First-principles data

## monoclinic C8H18N2O9 (P2/c)
r²SCAN+rVV10 results
2p orbital population per C atom (occupied states): 2.4
DOS-weighted average of E − E_VBM over occupied C 2p states: -4.99 eV
1s orbital population per H atom (occupied states): 0.5
DOS-weighted average of E − E_VBM over occupied H 1s states: -5.62 eV
2p orbital population per O atom (occupied states): 4.7
DOS-weighted average of E − E_VBM over occupied O 2p states: -2.96 eV

## orthorhombic Li2 Nb1 O3 (Immm)
r2SCAN meta-GGA results
4d orbital population per Nb atom (occupied states): 2.9
E_F-referenced center of mass of the occupied Nb 4d partial DOS: -5.35 eV
2p orbital population per O atom (occupied states): 5.1
E_F-referenced center of mass of the occupied O 2p partial DOS: -5.51 eV

## monoclinic Br8 Ca2 Sn1 Sr1 (P2/m)
r²SCAN+rVV10 results
5s orbital population per Sn atom (occupied states): 2.0
DOS-weighted average of E − E_VBM over occupied Sn 5s states: -4.85 eV
5p orbital population per Sn atom (occupied states): 1.4
4p orbital population per Br atom (occupied states): 5.7
DOS-weighted average of E − E_VBM over occupied Br 4p states: -2.19 eV

## triclinic Ba3 O9 Sb2 Sr1 (P-1)
r2SCAN meta-GGA results
2p orbital population per O atom (occupied states): 5.2
DOS-weighted average of E − E_VBM over occupied O 2p states: -1.49 eV

## tetragonal As2 Ba4 P1 (I-42d)
r²SCAN+rVV10 results
3p orbital population per P atom (occupied states): 4.8
E_F-referenced center of mass of the occupied P 3p partial DOS: -0.71 eV

## trigonal La2 Pt4 Sr3 Zn2 (P-3m1)
r²SCAN+rVV10 results
3d orbital population per Zn atom (occupied states): 10
E_F-referenced center of mass of the occupied Zn 3d partial DOS: -7.44 eV

## monoclinic Ba1 Bi1 O6 Sr2 (P21/c)
r2SCAN meta-GGA results
2p orbital population per O atom (occupied states): 5.1
E_F-referenced center of mass of the occupied O 2p partial DOS: -1.30 eV

## triclinic C14H11N3O2S (P-1)
r²SCAN+rVV10 results
2p orbital population per N atom (occupied states): 3.0
DOS-weighted average of E − E_VBM over occupied N 2p states: -5.12 eV
3p orbital population per S atom (occupied states): 4.3
DOS-weighted average of E − E_VBM over occupied S 3p states: -1.94 eV

## monoclinic C1 Ga3 N3 Si1 (Pm)
r2SCAN meta-GGA results
4s orbital population per Ga atom (occupied states): 0.7
DOS-weighted average of E − E_VBM over occupied Ga 4s states: -7.11 eV
4p orbital population per Ga atom (occupied states): 1.0
DOS-weighted average of E − E_VBM over occupied Ga 4p states: -3.63 eV
3p orbital population per Si atom (occupied states): 1.5
DOS-weighted average of E − E_VBM over occupied Si 3p states: -5.13 eV

## monoclinic Au3 La1 Zn9 (C2/m)
r2SCAN meta-GGA results
3d orbital population per Zn atom (occupied states): 10
E_F-referenced center of mass of the occupied Zn 3d partial DOS: -7.54 eV

## Sr3LaBiCu2HgO10 (P1)
r²SCAN+U results
6p orbital population per Bi atom (occupied states): 1.2
E_F-referenced center of mass of the occupied Bi 6p partial DOS: -4.91 eV
3d orbital population per Cu atom (occupied states): 9.2
E_F-referenced center of mass of the occupied Cu 3d partial DOS: -3.90 eV
5d orbital population per Hg atom (occupied states): 9.7
E_F-referenced center of mass of the occupied Hg 5d partial DOS: -6.97 eV

## tetragonal B2 Nb2 Ru5 V1 (P4/mbm)
r2SCAN meta-GGA results
2p orbital population per B atom (occupied states): 2.5
E_F-referenced center of mass of the occupied B 2p partial DOS: -4.79 eV

## hexagonal Cd1 Mo3 O12 Th1 (P63/m)
r2SCAN meta-GGA results
4d orbital population per Mo atom (occupied states): 3.4
DOS-weighted average of E − E_VBM over occupied Mo 4d states: -3.53 eV
2p orbital population per O atom (occupied states): 4.7
DOS-weighted average of E − E_VBM over occupied O 2p states: -1.87 eV

## trigonal Ba3 In1 O9 Ti2 (P-3m1)
r2SCAN meta-GGA results
3d orbital population per Ti atom (occupied states): 2.0
E_F-referenced center of mass of the occupied Ti 3d partial DOS: -2.74 eV
2p orbital population per O atom (occupied states): 5.0
E_F-referenced center of mass of the occupied O 2p partial DOS: -1.79 eV

## Y3Ni4In7 (C2/m)
r2SCAN meta-GGA results
5p orbital population per In atom (occupied states): 2.3
E_F-referenced center of mass of the occupied In 5p partial DOS: -3.04 eV

## tetragonal Ca2 Pt1 Rh4 Sb3 (P-4m2)
r2SCAN meta-GGA results
5p orbital population per Sb atom (occupied states): 3.5
E_F-referenced center of mass of the occupied Sb 5p partial DOS: -4.09 eV

## Sr2BeZrS5 (Cmc21)
r2SCAN meta-GGA results
4d orbital population per Zr atom (occupied states): 2.5
3p orbital population per S atom (occupied states): 5.0
DOS-weighted average of E − E_VBM over occupied S 3p states: -2.02 eV

## tetragonal Pd3 S1 (I-4)
r2SCAN meta-GGA results
4d orbital population per Pd atom (occupied states): 9.3
E_F-referenced center of mass of the occupied Pd 4d partial DOS: -2.78 eV
3p orbital population per S atom (occupied states): 4.3
E_F-referenced center of mass of the occupied S 3p partial DOS: -6.13 eV

## monoclinic Ag1 O8 V3 (C2/m)
r2SCAN meta-GGA results
4d orbital population per Ag atom (occupied states): 9.8
DOS-weighted average of E − E_VBM over occupied Ag 4d states: -1.65 eV
3d orbital population per V atom (occupied states): 2.9
DOS-weighted average of E − E_VBM over occupied V 3d states: -4.49 eV
2p orbital population per O atom (occupied states): 4.8
DOS-weighted average of E − E_VBM over occupied O 2p states: -3.54 eV

## tetragonal As1 Co1 Ni5 (P4/mmm)
r2SCAN meta-GGA results
3d orbital population per Co atom (occupied states): 7.6
E_F-referenced center of mass of the occupied Co 3d partial DOS: -3.12 eV
3d orbital population per Ni atom (occupied states): 8.9
E_F-referenced center of mass of the occupied Ni 3d partial DOS: -2.20 eV
4s orbital population per As atom (occupied states): 1.6
E_F-referenced center of mass of the occupied As 4s partial DOS: -12.67 eV

## monoclinic Pu2 Rb3 Te6 U1 (C2/m)
r²SCAN+rVV10 results
4p orbital population per Rb atom (occupied states): 6.0
DOS-weighted average of E − E_VBM over occupied Rb 4p states: -11.92 eV
6d orbital population per U atom (occupied states): 2.0
5f orbital population per U atom (occupied states): 3.1
DOS-weighted average of E − E_VBM over occupied U 5f states: -0.39 eV
6d orbital population per Pu atom (occupied states): 2.0

## monoclinic La1 Pd1 Se3 Y1 (P21/m)
r2SCAN meta-GGA results
4p orbital population per Se atom (occupied states): 4.6
DOS-weighted average of E − E_VBM over occupied Se 4p states: -3.33 eV

## tetragonal Ba1 La2 Zn3 (P4/mmm)
r2SCAN meta-GGA results
5p orbital population per Ba atom (occupied states): 6.0
E_F-referenced center of mass of the occupied Ba 5p partial DOS: -14.17 eV
5d orbital population per La atom (occupied states): 2.8
E_F-referenced center of mass of the occupied La 5d partial DOS: -1.53 eV
4f orbital population per La atom (occupied states): 0.2
E_F-referenced center of mass of the occupied La 4f partial DOS: -0.88 eV

## monoclinic S5 Se1 Y6 (C2/m)
r2SCAN meta-GGA results
4d orbital population per Y atom (occupied states): 2.2
4p orbital population per Se atom (occupied states): 4.7
E_F-referenced center of mass of the occupied Se 4p partial DOS: -5.08 eV
3p orbital population per S atom (occupied states): 4.6
E_F-referenced center of mass of the occupied S 3p partial DOS: -5.60 eV

## Y3Ir2Ge3 (Cmcm)
r2SCAN meta-GGA results
4p orbital population per Ge atom (occupied states): 3.0
E_F-referenced center of mass of the occupied Ge 4p partial DOS: -3.16 eV

## cubic rubidium hexafluoronickelate(IV) (Rb2NiF6) (Fm-3m)
r²SCAN+U results
4p orbital population per Rb atom (occupied states): 6.0
DOS-weighted average of E − E_VBM over occupied Rb 4p states: -6.13 eV
3d orbital population per Ni atom (occupied states): 7.7
DOS-weighted average of E − E_VBM over occupied Ni 3d states: -3.10 eV
2p orbital population per F atom (occupied states): 5.6
DOS-weighted average of E − E_VBM over occupied F 2p states: -1.21 eV

## tetragonal Au4 Ga3 La2 Sb1 (P-4m2)
r2SCAN meta-GGA results
5d orbital population per La atom (occupied states): 2.1
E_F-referenced center of mass of the occupied La 5d partial DOS: -2.51 eV
4f orbital population per La atom (occupied states): 0.2
E_F-referenced center of mass of the occupied La 4f partial DOS: -1.88 eV
5d orbital population per Au atom (occupied states): 9.5
E_F-referenced center of mass of the occupied Au 5d partial DOS: -5.13 eV

## Mn12Ge4N3 (P4/m)
r2SCAN meta-GGA results
3d orbital population per Mn atom (occupied states): 5.6
E_F-referenced center of mass of the occupied Mn 3d partial DOS: -3.29 eV
4s orbital population per Ge atom (occupied states): 1.6
E_F-referenced center of mass of the occupied Ge 4s partial DOS: -9.39 eV
4p orbital population per Ge atom (occupied states): 3.5
E_F-referenced center of mass of the occupied Ge 4p partial DOS: -3.65 eV

## monoclinic Cs1 I6 K2 Na3 (C2/m)
r²SCAN+rVV10 results
5p orbital population per Cs atom (occupied states): 6.0
DOS-weighted average of E − E_VBM over occupied Cs 5p states: -6.97 eV
3p orbital population per K atom (occupied states): 6.0
DOS-weighted average of E − E_VBM over occupied K 3p states: -12.52 eV
5p orbital population per I atom (occupied states): 5.7
DOS-weighted average of E − E_VBM over occupied I 5p states: -0.73 eV

## Cs4Hf3Se14 (C2/c)
r²SCAN+rVV10 results
5p orbital population per Cs atom (occupied states): 6.0
DOS-weighted average of E − E_VBM over occupied Cs 5p states: -7.95 eV
5d orbital population per Hf atom (occupied states): 2.8
4p orbital population per Se atom (occupied states): 4.5
DOS-weighted average of E − E_VBM over occupied Se 4p states: -2.26 eV

## tetragonal Au2 Sn1 Zn2 (P4/mbm)
r2SCAN meta-GGA results
5d orbital population per Au atom (occupied states): 9.7
E_F-referenced center of mass of the occupied Au 5d partial DOS: -5.12 eV
3d orbital population per Zn atom (occupied states): 10
E_F-referenced center of mass of the occupied Zn 3d partial DOS: -7.78 eV
5s orbital population per Sn atom (occupied states): 1.7
E_F-referenced center of mass of the occupied Sn 5s partial DOS: -7.17 eV

## hexagonal Ge1 Mn1 Tm1 (P-62m)
r2SCAN meta-GGA results
5d orbital population per Tm atom (occupied states): 2.2
E_F-referenced center of mass of the occupied Tm 5d partial DOS: -2.69 eV
3d orbital population per Mn atom (occupied states): 5.6
E_F-referenced center of mass of the occupied Mn 3d partial DOS: -3.25 eV
4s orbital population per Ge atom (occupied states): 1.4
E_F-referenced center of mass of the occupied Ge 4s partial DOS: -9.27 eV